- Mo Σ3(112) GB + V_Mo (loose site, 2× cell): r²SCAN (on a learned potential's structure, transmission mesh ang: 130) RA 0.91 fΩ m²